DFT results

crystal; space group; system; method; remark; result
a-InGaO (In:Ga = 3:1); -; "O atom (bonded to 2 In and 1 Ga; to 2 In and 2 Ga without the defect; 2.46 Å from the defect) at an O vacancy holding one H (charge +1; as H on metal; the missing O was bonded to 3 In and 1 Ga; nearest metals Ga at 1.8 Å, In at 2.3 Å, In at 2.4 Å, In at 2.8 Å and In at 3.7 Å)"; HSE06 on r2SCAN geometries; "such values missed their lab check; a learned potential made the glass"; ¹⁷O C_Q 5.68 MHz
low quartz (silica); -; gold on the silicon site, overall spin moment 1 μB when the defect charge is -2, 0 μB when it is -3, metastable arrangement when it is -2; HSE; an unsure charge correction; "(2-/3-) defect level above the top of the valence band 6.58 eV; (2-/3-) defect level below the bottom of the conduction band 1.24 eV"
SiI3N(CH3)2 adsorbed on Si-terminated Mo5Si3(110); -; -; optB88-vdW//rev-vdW-DF2; the same calculation in rev-vdW-DF2 missed its lab check on binding energies; "G_ads (harmonic), 10 Pa, 200 °C 0.31 eV; G_ads (harmonic), 10 Pa, 300 °C 0.60 eV; G_ads (harmonic), 10 Pa, 400 °C 0.89 eV"
Zr–N bond scission by HCl(aq) in the ZrF₃-NHZr(OH)₃ cluster model of an oxidized Zr nitride surface; -; 1 M pre-complexed etchant, +3 explicit H2O, new metal-ligand bond forms first; r2SCAN-D4/SMD//B3LYP-D4; "this method missed its lab check; includes the metal's uptake of water; the metal may hold too few waters; forms with a further bridge, which can be much lower, were left out"; "Gibbs energy change ΔG for forming the prereaction complex from the separated reactants at 25 °C -165.3 kJ/mol; ΔG of TS1 for Zr-Cl bond formation at 25 °C with respect to the separate reactants -139.1 kJ/mol; G_rel of the intermediate after coordination of a new non-water ligand to the metal and before bond cleavage (25 °C, reference: separated reactants) -187.4 kJ/mol; G_rel(TS2) at 25 °C (Zr–N bond rupture, isolated reactants = 0) -127.7 kJ/mol; Gibbs free energy of the product complex relative to the separated reactants at 25 °C -230.2 kJ/mol"
Σ3 (110)/(114)[1-10] asymmetric tilt grain boundary in rock-salt ZrN; -; -; r²SCAN; not checked against measurements; "γGB 1.294 J/m²; areal excess volume 0.55 Å"
gaseous GaH(OSiMe3); -; name: hydrido(trimethylsiloxo)gallium; ωB97M-V//ωB97X-D3(BJ); not checked against measurements; adiabatic ionization energy (rearranged cation) 6.77 eV
pair of neutral Si and S atoms in vacuum; -; lowest unrestricted SCF solution located; scalar-relativistic MP2; unlike r2SCAN's; difference between the numbers of majority- and minority-spin electrons at 0.5 Å 0.00
amorphous Al₂O₃ with 7.2 OH/nm²; -; "reaction O-H* + MoCl5 → O-MoCl4* + HCl at a full inhibitor layer of methanethiol (bound by MeSH + OH* → CH3S* + H2O; 4.5 per nm²), less one molecule per cell,, in-plane cell area 1.11 nm², pressure of the gas 10 Pa"; transition-state theory on rev-vdW-DF2//r2SCAN+rVV10; "not checked against measurements; an unconfirmed saddle; one patch of a glass that a learned potential made; the slab has a lower form; with estimated vibrations"; log10 of the surface reaction rate constant relative to the adsorbed state, k in s⁻¹, T = 400 °C -2.0
a-Si₃N₄ with 4.3 NH₂/nm² and 4.3 NH/nm²; -; "MoO2Cl2 adsorbed on a full inhibitor layer of HCOOH (bound by HCOOH + NH2* → CHO2* + NH3; 4.3 per nm²), less one molecule per cell,, lateral cell area: 1.16 nm²"; ωB97M-V//r2SCAN+rVV10; "not checked against measurements; one patch of a glass that a learned potential made; the slab has a lower form"; adsorption energy for molecular (undissociated) adsorption, negative if favorable -1.25 eV
clean (100) surface of silicon with p(2×2) ordering of buckled dimers; -; "C atom (bonded to 3 H and C; one of 2 alike) of intact adsorbed iPrOH, adsorbed at a surface density of 0.85 × 10¹⁴ per cm²"; r2SCAN on r2SCAN+rVV10 geometries; -; "net Bader charge of the carbon atom in the ground state -0.03 e; Bader charge of C with the core hole (hole charge included) -1.11 e; change in adsorbate Bader electron population from the ground state to the core-hole state (overestimates electron transfer) 0.15; max–min spread in initial-state C 1s chemical shifts among like atoms 0.11 eV"
In-Ga-Zn oxide (amorphous, 4:1:1 metal atomic ratio); -; O atom (bonded to 3 In and 1 Ga at 2.09 to 2.27 Å), defect-free quenched configuration #2; r²SCAN; "such values missed their lab check; a learned potential made the glass"; "¹⁷O C_Q -3.58 MHz; asymmetry ηQ of the quadrupole coupling tensor 0.48"
In-Ga-Zn oxide (amorphous, 3:1:2 metal atomic ratio); -; "Zn atom (bonded to 4 O; 3.66 Å from the defect) at an O vacancy holding one H (charge +1; as H on metal; the missing O was bonded to 1 In, 1 Ga and 2 Zn; nearest metals Ga at 1.7 Å, In at 2.2 Å, Zn at 2.9 Å, Zn at 3.0 Å and Zn at 3.0 Å)"; r²SCAN; "not checked against measurements; a learned potential made the glass; includes a lasting rearrangement of the glass; without the cell's charged background, about 0.2 eV higher per unit of positive charge; with the core hole its sign may differ"; "initial-state Zn 1s core-level binding energy shift relative to the Zn average in the defect-free film 0.28 eV; initial-state contribution to the Zn 1s binding energy shift, referenced to the same atom with no defect present 0.20 eV"
aqueous cleavage of the Ga-O bond of [Ga(OH)3-OSi(OH)3]⁻ (a cluster model of a silicate of Ga) by H2O2 (keeping its O-O bond); -; 3 extra explicit H2O, [etchant] = 1 M, incoming ligand coordinates to the metal first; PBE0-D3(BJ)/SMD//B3LYP-D4; "this method missed its lab check; includes the metal's uptake of water; the metal may hold too few waters; forms with a further bridge, which can be much lower, were left out"; Gibbs free energy of the product complex relative to the separated reactants at 25 °C 11.0 kJ/mol
niobium nitride; P6̄m2; tungsten diffusion via vacancies, Nb sublattice, paired with V_Nb, rich limits at the elemental references or the onset of spontaneous vacancy formation, other compounds not considered; r²SCAN; "this method missed its lab check; diffusion in real samples may be far faster"; "activation energy of diffusion with equilibrium vacancies, Nb-rich 6.84 eV; activation energy of diffusion with equilibrium vacancies, N-rich 4.19 eV"
t-HfO₂ (101) slab in vacuum (P42/nmc, 2 cation layers); -; reference cell for hkl: 3.6 × 3.6 × 5.2 Å, adsorbate loading per face: 4 H₂O per 45 Å²; one-shot HSE06 on r2SCAN+rVV10 orbitals and geometries; "not checked against measurements; it may have no barrier to the lower form; sensitive to the arrangement of H; only metastable; the k-mesh can miss a band edge"; electron affinity from the bulk CBM, averaged over both surfaces 0.24 eV
a-Ga₂O₃; -; "O atom (bonded to 3 Ga; 3.65 Å from the defect) at interstitial H (charge -1; as H on metal; nearest metals Ga at 1.7 Å, Ga at 1.8 Å, Ga at 2.6 Å, Ga at 3.2 Å and Ga at 3.4 Å)"; LAK on r2SCAN geometries; "such values missed their lab check; a learned potential made the glass; usually not the lowest form at this charge"; ¹⁷O C_Q 3.61 MHz
clean rutile TiO₂(110) surface; -; "C atom (in C3H9Si; bonded to 3 H and Si; C-Si 1.86 Å; one of 2 alike) of the adsorbed product of the step SiMe3(NMe2) → SiMe3* + NMe2*, adsorbed at a surface density of 0.87 × 10¹⁴ per cm²"; r2SCAN+rVV10; the product may have lower forms; "bond length d(C-H) 1.09 Å; height relative to the topmost heavy atom of the surface before adsorption 2.6 Å"
ZrB2; P6/mmm; AlB2-type structure, in shear on (0001) along [2-1-10], other stresses relaxed; r²SCAN; -; "lowest phonon frequency at 14% shear strain (small-supercell wavevectors, translational modes excluded, negative if imaginary) 4.05 THz; lowest phonon frequency at 21% shear strain (small-supercell wavevectors, translational modes excluded, negative if imaginary) 2.21 THz"
clean NiAl(110) surface; -; "surface Al atom (bonded to 6 Ni and 2 Al, and to 2 F and N of the adsorbate; 0.4 Å above the adsorbate-free surface's top heavy atom) beside reacted NF3 (split into N (on Al and Ni) and 3 × F (on Al)), adsorbed at a surface density of 1.08 × 10¹⁴ per cm²"; PBEsol ΔSCF on r2SCAN+rVV10 geometries; "its lab check passed, but had no case like this; other products may be lower"; ΔBE(Al 2p3/2) vs. the substrate peak 1.48 eV
short-circuited CoSi₂(110)/Hf₀.₅Zr₀.₅O₂(001)/CoSi₂(110) capacitor with a ferroelectric Pca2_1 film; -; 8-cation-layer single-domain film, chemically ordered alloy, fluorite-type CoSi₂ electrodes strained to match it, atomically abrupt interfaces, cubic fluorite as the polarization reference; RPBE on r2SCAN+rVV10 geometries; not checked against measurements; E⊥ in the film (normal to the film plane, negative if opposing P) 0.6 MV/cm
Tm-doped m-Hf₀.₅Zr₀.₅O₂ (P21/c), 18.8 cat% Tm, with 4.69% compensating O vacancies; -; unstressed, disorder represented by a single Hf₁₃Zr₁₃Tm₆O₆₁ quasirandom cell; r2SCAN+rVV10; -; "Tm effective coordination number 6.5; mean bond length around Tm 2.256 Å; Hf effective coordination number 6.6; mean bond length around Hf 2.124 Å; Zr effective coordination number 6.2; mean bond length around Zr 2.121 Å"
the gas-phase ion-pair formation e⁻ + ZnF(acac) → ZnF⁻ + acac⁺ (rearranged) + e⁻; -; acac: acetylacetonato; r2SCAN-D4//ωB97X-D3(BJ); not checked against measurements; thermochemical threshold Eth(0 K) 10.55 eV
gas-phase dissociation TaCl4(OiPr) → TaCl3(OiPr) + Cl; -; -; ωB97M-V//ωB97X-D3(BJ); not checked against measurements; BDE at 0 K 3.85 eV
Zr–N bond breaking by HF₂⁻(aq) in the ZrF₃-NHZr(OH)₃ cluster model of an oxidized Zr nitride surface; -; alternative path (not the lowest found) with the incoming ligand adding to the metal first, 3 extra explicit waters, 1 M etchant; LC-ωPBE-D3(BJ)/SMD//B3LYP-D4; "this method missed its lab check; the metal has fewer neighbors than in many solids, so may react far more easily than its film; the metal may hold too few waters; ωB97M-V's barriers on metals are below measured ones; forms with a further bridge, which can be much lower, were left out"; Gibbs energy of activation at 25 °C taken as the largest increase from the reactants or any preceding minimum 94.8 kJ/mol
t-ZrO₂ (112) slab in vacuum (P42/nmc, 8 cation layers); -; clean (2×1) slab, indexed to a 3.6 Å × 3.6 Å × 5.2 Å cell; one-shot HSE06 on r2SCAN+rVV10 orbitals and geometries; "not checked against measurements; it may have no barrier to the lower form; only metastable"; "surface formation energy (mean of both faces) 1.5 J/m²; excess energy over the monoclinic bulk crystal (space group P21/c) 539.8 meV per cation"
lone magnesium atom on a free-standing one-layer 1T-TiS₂ membrane with one missing S atom in the top face; -; as adsorbed, bottom-side approach; r2SCAN+rVV10; this method missed its lab check; h above the central plane of the sheet -2.53 Å
In-Ga-Zn oxide (amorphous, 3:1:1 metal atomic ratio); -; "O atom (bonded to 3 In; 3.72 Å from the defect) at an O vacancy (charge +2; the missing O was bonded to 2 In and 2 Zn; nearest metals In at 2.2 Å, In at 2.3 Å, Zn at 2.4 Å, Zn at 2.8 Å and Zn at 3.0 Å)"; LAK on r2SCAN geometries; "such values missed their lab check; a learned potential made the glass"; ¹⁷O C_Q 4.78 MHz
rutile-structured TiO₂ with 2 aluminum substituted for titanium and 1 missing oxygen atom per 8 formula units; -; Cm configuration, lowest in energy of those found, (110) film with in-plane lattice 50% of the way from unstrained to IrO₂-matched, axes in the ideal rutile setting, b ≥ a; r2SCAN+rVV10; "not checked against measurements; undoped rutile TiO2 comes out much too soft; includes local shifts around the defects"; "avg. Ti polar shift ∥ a 0.035 Å; b component of the average Ti polar displacement 0.035 Å; avg. Ti polar shift ∥ c 0.082 Å; P_ion (formal charges) 14.9 μC/cm²"
N₂O adsorbed on the bare (111) facet of Ir; -; molecular adsorption, coverage 0.98 nm⁻²; r2SCAN+rVV10; at best metastable, as a reacted form is lower in r2SCAN+rVV10; "total Bader charge summed over the adsorbate atoms, net of nuclear charge -0.66 e; work function change upon adsorption 0.33 eV"
polar orthorhombic (Pca21) Hf0.5Zr0.5O2 with Nd on 12.5% of the cation sites and compensating vacancies on 3.12% of the O sites; -; stress-free, one quasi-random Hf14Zr14Nd4O62 cell, lowest unconstrained path found for polarization reversal in 32 formula units; GGA-PBEsol; not checked against measurements; switching barrier Eb 57.8 meV per formula unit
gas-phase reaction Si(nBu)F3 → SiHF3 + C4H8; -; C4H8: 1-butene; transition-state theory on CCSD(T)//PBE0-D3(BJ); not checked against measurements; "common logarithm of the unimolecular rate coefficient in the high-pressure limit (s⁻¹), 200 °C -24.5; common logarithm of the unimolecular rate coefficient in the high-pressure limit (s⁻¹), 300 °C -17.9; common logarithm of the unimolecular rate coefficient in the high-pressure limit (s⁻¹), 400 °C -13.3"
reaction SiFBrI(g) + e⁻ → SiFI(g) + Br⁻(g); -; -; B2GP-PLYP-D3(BJ)//ωB97X-D3(BJ); not checked against measurements; thermochemical threshold Eth(0 K) -1.06 eV